DFT (PBEsol) predicts that ZrWGeSi3 [Amm2] (on the lattice of TaWGeSi3) has a density of electronic states g(E) within roughly 0.2 eV on either side of the Fermi level of 0.335 states/eV per atom. DFT (r2SCAN) gives SbVP2I2 [P-6m2] a density of electronic states g(E) within roughly 0.2 eV on either side of the Fermi level of 0.525 states/eV per atom. DFT (PBE) predicts that PtPd2NiSi2 [P-4m2] (-1.5% (100) biaxial strain) has a density of electronic states g(E) within roughly 0.2 eV on either side of the Fermi level of 0.459 states/eV per atom. DFT (PBE) predicts that NaTi2O3 [P-3m1] ([11-20] axis strained uniaxially by -1.2%) has a density of electronic states g(E) within roughly 0.2 eV on either side of the Fermi level of 0.341 states/eV per atom, an E(ε) − E(0) of 1.071 meV atom⁻¹ and a uniaxial stress (+ tensile, − compressive) of -2.653 GPa. DFT (PBEsol) gives SrVBi2 [I4/mmm] a density of electronic states g(E) within roughly 0.2 eV on either side of the Fermi level of 0.570 states/eV per atom, a spin polarisation in the vicinity of the Fermi level of 43.07 %, a VRH shear modulus G of 23.93 GPa, a Hill Young's modulus E_H of 59.81 GPa, an elastic stiffness c11 of 74.28 GPa and an elastic stiffness c12 of 27.20 GPa. DFT (PBE) predicts that ZrTiC [R3m] has a density of electronic states g(E) within roughly 0.2 eV on either side of the Fermi level of 0.572 states/eV per atom, an average v_F of 3.141 10⁵ m/s, a direction-averaged ω_p of 3.495 eV, a ħω_p,ab of 3.802 eV, a Drude plasma frequency for light polarized along c of 2.784 eV and a direction-averaged ρλ of 14.70 10⁻¹⁶ Ω m². RPBE predicts that TiNbO4 [I-4m2] (+2.4% (001) biaxial strain) has a density of electronic states g(E) within roughly 0.2 eV on either side of the Fermi level of 0.552 states/eV per atom, a spin polarisation in the vicinity of the Fermi level of 69.40 % and a largest on-site spin moment of 0.457 μB. DFT (PBE) predicts that Ni3Al2 [P4/mmm] (+1.5% (001) biaxial strain) has a density of electronic states g(E) within roughly 0.2 eV on either side of the Fermi level of 0.702 states/eV per atom and a spin polarisation in the vicinity of the Fermi level of -11.16 %.